At the r²SCAN level, orthorhombic Sr4Cu3In (Pmm2) shows a g(E_F) of 0.71 per eV per atom.